Calculations on the (11-20) surface of Mg2PbF6 (space group P-31m) (10.6 Å film) with DFT (PBEsol) yield an electron affinity (EA) of 2.5 eV. With PET-OMAD-S (machine-learned potential), we obtain for a (110)-oriented surface of InNbZr2 (space group P4/mmm) (12.4 Å thick film) a surface energy per unit area of 1.6 J m⁻². With DFT (PBEsol), we obtain for a (10-11)-oriented surface of TiCaO3 (space group R-3) (8.7 Å thick film) a surface energy per unit area of 1.0 J m⁻². With hybrid DFT (HSE06), we obtain for a Pb dopant on an In site (10-fold site) in In2AgAu6Sb (space group Cm) (site fraction 1/6) (remark: doubtful: it includes the strain energy of another functional's geometry) a substitution energy E_sub of 0.6 eV. With MS1, we obtain for RuV7 (space group Im-3m) an electronic DOS in a window of about ±0.4 eV centered on the Fermi energy of 1.296 states/eV per atom. Calculations on the neutral Al vacancy (10-fold site) in Al8Fe4La (space group I4/mmm) (cell size N_atoms = 26) with DFT (PBEsol) (remark: doubtful) yield a net spin magnetic moment per cell of 11.66 μB. Calculations on AuNi4Ho (space group F-43m) with DFT (r2SCAN) yield an electronic DOS in a window of about ±0.4 eV centered on the Fermi energy of 1.043 states/eV per atom, an electron spin polarization in an energy window around EF of -46.69 % and a maximum local spin moment of 3.836 μB. With DFT (r2SCAN), we obtain for a Se dopant on a Te site in MgTe2 (space group Pnnm) (site fraction 1/32) a substitution energy E_sub of -0.3 eV. Calculations on MnY2Se4 (space group Fd-3m) with PBEsol+DMFT yield a largest long-lived d-shell local moment in the paramagnetic state of 4.811 μB and a maximum instantaneous local moment of a d shell of 4.831 μB. With r2SCAN+D3(BJ), we obtain for W2Mo2S5Te3 (space group P3m1) an a of 3.303 Å and a lattice parameter c of 26.01 Å. Calculations on ordered Sc0.2In0.4Ga0.4N (space group Cm) with DFT (r2SCAN) yield an effective mass of electrons of 0.21 m₀. With DFT (r2SCAN), we obtain for the (001) surface of Ta3Au2 (space group I4/mmm) (7.6 Å film) a ⟨dNN⟩ of 2.835 Å, a distance between the top and bottom atomic planes of the slab of 6.105 Å and a shortest interatomic distance of 2.831 Å. With r2SCAN+rVV10, we obtain for Ru2Os3CrV6 (space group Immm) a formation energy per atom of -0.3 eV atom⁻¹. Calculations on a (110)-oriented surface of K3Sb2 (space group C2/c) (6.4 Å thick film) with hybrid DFT (HSE06) yield an electron affinity (EA) of 1.3 eV. Calculations on a Si dopant on an O site (next to 4 Ca) in cubic pyrochlore Ta2Ca2O7 (site fraction 1/28) with DFT (PBEsol) yield a substitution energy E_sub of 10.1 eV. With DFT (r2SCAN), we obtain for Sc2NS (space group P63/mmc) an a of 3.361 Å and a lattice parameter c of 11.73 Å. Calculations on a (11-20)-oriented surface of Ni3PdPt2 (space group P3m1) (8.0 Å thick film) with hybrid DFT (HSE06) yield a calculated energy gap of 0.0 eV. With DFT (r2SCAN), we obtain for In2CoTi6 (space group P-62m) an a of 7.602 Å and a lattice parameter c of 3.152 Å. With optB88-vdW, we obtain for a neutral Se-on-Te antisite (site 5 of 6) in Zn7SeTe6 (space group R3m) (42-atom cell, from the pure elements) (remark: doubtful: it includes the strain energy of another functional's geometry) a ΔEf of -0.7 eV. With hybrid DFT (HSE06), we obtain for a (100)-oriented surface of Sn2Pb3S4Se (space group I4mm) (4.2 Å thick film) a ⟨dNN⟩ of 2.680 Å, a distance between the top and bottom atomic planes of the slab of 2.353 Å and a shortest interatomic distance of 2.641 Å. Calculations on GaCu2PtSc4 (space group R-3m) with DFT (r2SCAN) yield an electronic DOS in a window of about ±0.4 eV centered on the Fermi energy of 0.616 states/eV per atom. Calculations on a (110)-oriented surface of ZnPtHfMg (space group F-43m) (9.1 Å thick film) with hybrid DFT (HSE06) yield an E_vac − EF of 4.1 eV. With hybrid DFT (HSE06), we obtain for Mg2GeSe4 (space group I-42m) a calculated energy gap of 3.1 eV. Experiment gives Mg2GeSe4 (orthorhombic, Pnma) a band gap of 2.02 eV (single crystal). Calculations on B2 PdCa with hybrid DFT (HSE06) (remark: doubtful: it includes the strain energy of another functional's geometry) yield a formation energy per atom of -0.7 eV atom⁻¹.